First-principles data

When F at the Σ3 (111)[1-10] symmetric tilt grain boundary in bcc Mo (one solute atom per 0.69 nm²) is calculated with r²SCAN (remark: not checked against measurements), the E(solute at its as-cleaved free-surface site) − E(solute on a substitutional site in bulk Mo) is -5.45 eV.
We ran rev-vdW-DF2 on the reaction CH2NH* → CH2* + NH* on Al-terminated Al3Ti(110) and found that its TS C···N distance (bond cleavage) is 1.88 angstrom, its imaginary frequency of the transition state (magnitude, rigid slab) is 577 cm-1, its transition-state net Bader charge of the adsorbate is -1.93 e and its E_ZPE(TS) − E_ZPE(IS) is -0.12 eV.
We ran transition-state theory on RPBE//r2SCAN+rVV10 on the reaction SiH4(g) + Cl* → SiH3* + HCl(g) (exchange with a surface group; the two bonds swap partners) at a surface Ge atom on Cl-terminated Ge(111) (periodic surface cell, 1.25 nm²) (remark: not checked against measurements) and found that its log10 of the reaction rate per free site in s⁻¹ from the gas at 1 Torr and 300 °C is -25.6, its log10 of the reaction rate per free site in s⁻¹ from the gas at 1 Torr and 400 °C is -21.3 and its log10 of the reaction rate per free site in s⁻¹ from the gas at 1 Torr and 500 °C is -18.2.
We ran r²SCAN on an O atom (bonded to 2 Ga and 2 Zn at 1.84 to 2.47 Å) in amorphous InGaZnO4 of low density (5.53 g/cm³) (defect-free, quenched sample 3) (remark: such values missed their lab check; a learned potential made the glass) and found that its oxygen-17 quadrupolar coupling C_Q is -4.14 MHz and its ηQ is 0.87.
When the reaction iPr-amd* → CH3CH(CH2)NC(CH3)NCH(CH3)CH3* + H* on Co/Si-terminated CoSi(100) (iPr-amd: N,N'-diisopropylacetamidinate) is calculated with optB88-vdW//rev-vdW-DF2 (remark: not checked against measurements), the energy of reaction with all species adsorbed separately is 0.11 eV.
When wurtzite-type Ga0.75Sc0.25N with gadolinium substituted on 4.17% of the cation sites (stress-free, one Ga34Sc12Gd2N48 SQS, homogeneous ferroelectric reversal along the path through the layered-hexagonal nonpolar reference) is calculated with GGA-PBEsol (remark: the same calculation in r2SCAN+rVV10 missed its lab check; real films switch at far lower fields), the homogeneous-switching coercive field from the path's steepest slope, forward is 21.7 MV/cm and the theoretical intrinsic coercivity from the steepest slope of the polarization-reversal path, backward is 21.8 MV/cm.
When Si-terminated hexagonal MoSi2(10-11) with one Mo atom 2.4 Å below the surface replaced by Ti is calculated with rev-vdW-DF2 (remark: this method missed its lab check on pure metals), the ΔE_sub (Ti from Ti(s), Mo to Mo(s)) is -0.15 eV and the segregation energy relative to the equivalent site 4.6 Å below the surface (negative if this site is favored) is 0.20 eV.
We ran r2SCAN + Boltzmann transport with a constant relaxation time on cubic LuCu5 (after r2SCAN structural relaxation) (remark: this method missed its lab check on Hall coefficients for a constant mean free path) and found that its ordinary low-field Hall coefficient RH at 295 K (negative for electrons) is 1.98 ×10⁻¹⁰ m³/C.
When molybdenum in an interstitial position in α-GaN (total magnetic moment 2 μB for q = +4 and 3 μB for q = +3, metastable configuration at q = +4) is calculated with HISS (remark: an unsure charge correction; such values missed their lab check), the Franck–Condon energy EFC in final charge state +4, from the ground-state geometry of initial charge state +3 is 0.84 eV, the dimensionless Huang–Rhys coupling constant S for the defect relaxing in charge state +4 from its charge +3 geometry is 23, the 1D effective phonon energy ħΩ, charge +4, +4/+3 CCD is 32 meV, the Franck–Condon energy EFC in final charge state +3, from the ground-state geometry of initial charge state +4 is 0.98 eV, the dimensionless Huang–Rhys coupling constant S for the defect relaxing in charge state +3 from its charge +4 geometry is 27 and the 1D effective phonon energy ħΩ, charge +3, +4/+3 CCD is 33 meV.
When an N atom (in Cl2H2HfN; bonded to 2 H and Hf; accepting an H bond from O) of the adsorbed product of the step O-HfCl3* + NH3 → O-HfCl2(NH2)* + HCl (earlier: HfCl4 binds at O-H and loses Cl as HCl) on (101)-oriented α-cristobalite SiO2 with a single-silanol surface concentration of 4.9 × 10¹⁴ cm⁻² (at a coverage of 0.61/nm²) is calculated with r2SCAN ΔSCF on r2SCAN+rVV10 geometries (remark: not checked against measurements; the product may have lower forms), the EB(N 1s) − EB(N 1s of N bonded to 3 H in gas-phase NH3) is -1.62 eV, the N 1s CLS in the initial-state approximation, relative to N bonded to 3 H in an isolated NH3 molecule is 0.61 eV and the N 1s BE shift due to final-state effects, referenced to N with 3 bonded H neighbors in NH3 vapor is -2.23 eV.
We ran HISS on a-In-Ga-Zn-O (In:Ga:Zn = 4:1:1) containing an O_i defect (peroxo species when q = 0, r(O–In) = 2.22, 2.30, 2.30 Å and, for the partner atom, r(O′–In) = 2.16, 2.17 Å) (remark: a learned potential made the glass; not checked against measurements, and a related check on crystals missed; a single hole may be bound too weakly; one site in one model; includes a lasting rearrangement of the glass) and found that its charge-state transition level (−1/0) under the CBM is 0.62 eV, its charge-state transition level (−2/−1) under the CBM is 1.63 eV, its acceptor ionization energy (−1/0) is 2.36 eV and its charge-state transition level (−2/−1) referenced to the VBM is 1.35 eV.
When [TiF4(H2O)2] (solvent: water) (octahedral coordination, spin singlet) is calculated with ωB97M-V/SMD//B3LYP-D4 with no outer waters, the HOMO energy level (E_HOMO) is -12.472 eV, the LUMO eigenvalue (state may have diffuse character) is -0.267 eV, the continuum solvation energy is -114.4 kJ mol⁻¹ and the dipole moment is 11.75 D.
We ran r²SCAN on a Zn atom (neighbours O at 1.98, 2.00 and 2.12 Å; H at 1.62 Å; nearest metal In at 3.02 Å; 1.62 Å from the defect) at an O vacancy holding one H (charge +1; as H on metal; the missing O was bonded to 3 In and 1 Zn; nearest metals In at 1.9 Å, Zn at 2.0 Å, In at 2.5 Å, In at 3.1 Å and Zn at 3.5 Å) in amorphous In-Ga-Zn oxide (In:Ga:Zn = 4:2:3) (remark: not checked against measurements; a learned potential made the glass; without the cell's charged background, about 0.2 eV higher per unit of positive charge; with the core hole its sign may differ) and found that its initial-state ΔBE(Zn 1s) vs. the Zn mean in the defect-free film is 0.85 eV and its initial-state zinc 1s core-electron binding energy minus that of the same atom without the defect is 0.47 eV.
We ran r2SCAN + harmonic transition-state theory on an N vacancy near the interface of Si3N4 on the polar faces of GaN (0.8 Å into the GaN from interface 2, the N face, (000-1), of GaN against Si3N4, total charge +2, reaction: H in the N vacancy → the vacancy + H on a nearby anion) (remark: one path at one site in one model; only H's modes are counted; no tunnelling; not checked against measurements) and found that its kH/kD for the forward reaction at 125 °C is 2.0, its kH/kD for the forward reaction at 400 °C is 1.6, its hydrogen-to-deuterium isotope effect on the backward reaction rate at 125 °C is 5.6 and its hydrogen-to-deuterium isotope effect on the backward reaction rate at 400 °C is 2.8.
We ran PBE0-D3(BJ)//ωB97X-D3(BJ) on gaseous PtOCl2 (name: dichlorooxoplatinum) (remark: not checked against measurements; a ground state's spin is unsure) and found that its adiabatic ionization potential is 9.82 eV, its electron affinity (vertical) is 3.45 eV and its electron affinity (adiabatic) is 3.65 eV.
We ran transition-state theory on RPBE with PBEsol's prefactor on the Ru monomer at an A step (square microfacet) on Ru(0001), with Sn at every third edge site (remark: the same calculation in r2SCAN+rVV10 missed its lab check on barriers; the adatom is metastable, as it's lower once it enters or rearranges the surface; functionals disagree on its spin; the added element's arrangement is assumed; the prefactor is assumed, and may be tenfold off) and found that its kex,down per path (T = 25 °C) is 120000 s⁻¹, its kex,down per path (T = 100 °C) is 3.7e+06 s⁻¹, its kex,down per path (T = 250 °C) is 1.9e+08 s⁻¹ and its kex,down per path (T = 400 °C) is 1.7e+09 s⁻¹.
When an O atom (neighbours In at 2.06 Å (which has 4 O), In at 2.21 Å (4 O), In at 2.24 Å (5 O); 2.84 Å from the defect) at an O vacancy (charge 0; the missing O was bonded to 3 In; nearest metals In at 1.7 Å, In at 2.0 Å, In at 2.6 Å, In at 3.8 Å and In at 3.8 Å) in amorphous In2O3 (1 eV broadening, energy scale calibrated to ZnO's measured peak) is calculated with r2SCAN with a full core hole (remark: such values missed their lab check; a learned potential made the glass; it may ionize in a larger cell), the rising-edge energy at 0.25 Mb in the O K-edge absorption spectrum is 530.33 eV, the intensity-weighted mean energy of the O K-edge absorption (528–548 eV) is 538.09 eV, the O K-edge NEXAFS peak position (1st of 6) is 531.6 eV, the position of the 2nd of 6 oxygen K-edge absorption peaks is 535.3 eV, the O K-edge XANES peak position (peak 3 of 6) is 536.9 eV and the energy of the 4th of 6 peaks in the oxygen K-edge X-ray absorption spectrum is 539.7 eV.
When the reaction AlCpCl2* → AlCpCl* + Cl* on Al/Ir-terminated IrAl(110) is calculated with harmonic transition-state theory on RPBE//rev-vdW-DF2 (remark: the saddle has no imaginary mode on a rigid slab), the log10 of the rate constant of the forward reaction in s⁻¹ at 200 °C is 7.8, the log10 of the rate constant of the forward reaction in s⁻¹ at 300 °C is 8.6, the log10 of the rate constant of the forward reaction in s⁻¹ at 400 °C is 9.2, the log10 of the reverse rate coefficient in s⁻¹ per surface site at 300 °C, for unit coverages of the reacting species is 8.0 and the log10 of the reactive uptake coefficient per gas-surface collision at T = 300 °C is -0.1.
When a Ga atom (bonded to 4 O; 3.44 Å from the defect) at an O vacancy holding one H (charge +1; as H on metal; the missing O was bonded to 2 In and 2 Zn; nearest metals Zn at 1.9 Å, In at 2.1 Å, In at 2.5 Å, Zn at 3.0 Å and Ga at 3.4 Å) in non-crystalline In–Ga–Zn oxide with [In]:[Ga]:[Zn] = 1:1:2 is calculated with HSE06 on r2SCAN geometries (remark: such values missed their lab check; a learned potential made the glass), the NQCC C_Q for Ga-71 is 16.8 MHz.
We ran ωB97M-V//ωB97X-D3(BJ) on gaseous HfI3 (name: hafnium triiodide) (remark: not checked against measurements; a ground state's spin is unsure; spin-contaminated; probably a little low, as the bonds to iodine come out too short) and found that its vertical detachment energy of the anion is 1.66 eV.
When SiI4 adsorbed on bare TiN(100) (coverage 0.86 per nm², intact) is calculated with r2SCAN+rVV10 (remark: this method missed its lab check; partly dissociated, with a bond stretched by over 18%; at best metastable, as a reacted form is lower in r2SCAN+rVV10), the ΔE_ads (negative means binding) is -3.56 eV.
We ran rev-vdW-DF2 on the Langmuir–Hinshelwood step cyclo[CCCH2CH2CCHCH2CH](a) + O(a) → cyclo[CCCH2CH2CCCH2CH](a) + OH(a) over Rh(211) (remark: not checked against measurements) and found that its energy of reaction with all species adsorbed separately is -0.78 eV.
We ran r²SCAN on sigma-5 (210)[001] symmetric tilt grain boundary in fcc Ir with Cu impurity (one Ir atom replaced by solute per 0.83 nm² of GB, 2.8 Å from the boundary plane) (remark: this method missed its lab check) and found that its segregation energy relative to a substitutional site in bulk Ir (negative = favorable segregation) is -0.11 eV.
When Zr on W's site in W in Im-3m is calculated with r²SCAN, the point-defect relaxation volume from a 216-site supercell calculation is 4.4 Å³, the shortest defect–W distance is 2.79 angstrom and the Q_Bader(Zr), defect atom is 1.30 e.